Q: What does transition-state theory on optB88-vdW//r2SCAN+rVV10 (no better than guessing on published processes) give for the initial uptake of bis(cyclopentadienyl)dihydridomolybdenum with no inhibitor on native molybdenum oxide, modeled as amorphous MoO3 with 4.1 OH groups per nm², compared with amorphous SiO2 with 4.1 OH groups per nm² (p_precursor = 10 Pa) (remark: r2SCAN+rVV10 missed its lab check on sticking probabilities; first steps on ideal surfaces, not a film's selectivity; one patch of a glass that a learned potential made; the limits are for a further step that takes 1 s or no time; the slab has a lower form; this approach missed its lab check on selectivity; uptake on SiO2 may be too high; uptake on oxidised Mo is rough)?
A: The log₁₀ of uptake rate on oxidized Mo over SiO2 (lower limit, 250 °C) is -8.9 and the log₁₀ of uptake rate on oxidized Mo over SiO2 (lower limit, 350 °C) is -8.0.